Computed values

- amorphous Ta3N5, reaction Ta-N + HCl → Ta-Cl + H-N of one molecule with one Ta-N bond, at one 1.97 Å bond picked for a low transition state, with the attacked Ta bonded to 5 N, and the leaving N to 3 Ta at angles of 100° and 135° to the bond, before the molecule comes: r²SCAN+rVV10 (remark: a learned potential made the glass) Bader charge on Ta at the site of attack 2.56 e, Bader charge on the leaving N atom -1.49 e